First-principles data

Crystal  System  Functional  Remark  Result
Zr at the fcc Cu Σ9 (221)[11̄0] symmetric tilt GB  one solute atom per 0.77 nm²  r2SCAN meta-GGA  not checked against measurements  E_seg^FS (substitutional site in bulk Cu → most stable site on either fracture surface, negative = bound) -0.48 eV
Al at the Cu(111)/C-terminated 3C-SiC(1̄1̄1̄) coincidence interface  one solute atom per 0.72 nm², matched at 13:9 surface cells, rotated by 13.9°, SiC strained by -1.4% and -1.4%  r2SCAN meta-GGA  not checked against measurements; an idealized interface, with no sites tried inside the SiC  solute segregation energy to the free Cu fracture surface relative to a substitutional site in bulk Cu (negative if bound) -0.16 eV
Bi at the Cu(111)/β-Si₃N₄(0001) coincidence interface  one solute atom per 0.50 nm², matched at 9:1 surface cells, rotated by 0°, Si3N4 strained by -0.3% and -0.3%  r2SCAN meta-GGA  not checked against measurements; an idealized interface, with no sites tried inside the Si3N4; the conductor would break within itself first; the fracture surfaces are metastable  solute segregation energy to the free Cu fracture surface relative to a substitutional site in bulk Cu (negative if bound) -3.12 eV